Calculated properties

reaction Mo((CH3)3CN)2(N(CH3)2)2(g) + 3/2 CH3OH(g) → Mo(s) + 4 HCN(g) + 3/2 CO(g) + 8 CH4(g) by RPBE//rev-vdW-DF2 (remark: this method missed its lab check, putting depositions too far uphill) -> electronic energy of reaction 1.96 eV, free energy of reaction, ΔGr, at 200 °C and a partial pressure of 1 bar for each gas -6.67 eV, free energy of reaction, ΔGr, at 300 °C and a partial pressure of 1 bar for each gas -8.26 eV, free energy of reaction, ΔGr, at 400 °C and a partial pressure of 1 bar for each gas -9.83 eV
reaction Ru(CH2CHCH2)2(cod)(g) + 9 H2(g) → Ru(s) + 4 C2H4(g) + 6 CH4(g), cod: 1,5-cyclooctadiene by RPBE//rev-vdW-DF2 (remark: this method missed its lab check, putting depositions too far uphill) -> electronic energy of reaction -7.42 eV, free energy of reaction, ΔGr, at 200 °C and a partial pressure of 1 bar for each gas -7.80 eV, free energy of reaction, ΔGr, at 300 °C and a partial pressure of 1 bar for each gas -8.10 eV, free energy of reaction, ΔGr, at 400 °C and a partial pressure of 1 bar for each gas -8.36 eV
reaction Rh(CH2CHCH2)3(g) + 9 (CH3)2NNH2(g) → Rh(s) + 9 CH3NCH2(g) + 9 HCN(g) + 33/2 H2(g) by rev-vdW-DF2 (remark: this method missed its lab check, putting depositions too far uphill) -> electronic energy of reaction 15.89 eV, free energy of reaction, ΔGr, at 200 °C and a partial pressure of 1 bar for each gas -5.51 eV, free energy of reaction, ΔGr, at 300 °C and a partial pressure of 1 bar for each gas -9.02 eV, free energy of reaction, ΔGr, at 400 °C and a partial pressure of 1 bar for each gas -12.57 eV
the reaction Ir(EtCp)(cod)(g) + 9/2 H2(g) → Ir(s) + 15/2 C2H4(g), cod: 1,5-cyclooctadiene by rev-vdW-DF2 (remark: this method missed its lab check, putting depositions too far uphill) -> electronic energy of reaction 2.27 eV, free energy of reaction, ΔGr, at 200 °C and a partial pressure of 1 bar for each gas -0.09 eV, free energy of reaction, ΔGr, at 300 °C and a partial pressure of 1 bar for each gas -0.65 eV, free energy of reaction, ΔGr, at 400 °C and a partial pressure of 1 bar for each gas -1.18 eV